Simulation summary

According to HSE06, an interstitial Cl atom (Cl$_{i}$) in N5 Ta3 (space group Cmcm) has a Cl–N nearest-neighbour bond length for charge +1 of 1.83 Å and a Cl–Ta nearest-neighbour bond length for charge -1 of 2.48 Å.
According to DD-RSH-CAM, interstitial Cl in wurtzite GaN (space group P63mc) has a Cl–N nearest-neighbour bond length for charge +1 of 1.67 Å and a Cl–Ga nearest-neighbour bond length for charge -1 of 2.11 Å.
According to HSE06, interstitial Cl in ScAl7N8 (space group Cm) (an ordered alloy) has a Cl–N nearest-neighbour bond length for charge +1 of 1.69 Å, a Cl–N nearest-neighbour bond length for charge 0 of 2.06 Å and a Cl–Al nearest-neighbour bond length for charge -1 of 2.11 Å.
According to DD-RSH-CAM, interstitial Cl in wurtzite AlN (space group P63mc) has a Cl–N nearest-neighbour bond length for charge +1 of 1.66 Å and a Cl–Al nearest-neighbour bond length for charge -1 of 2.07 Å.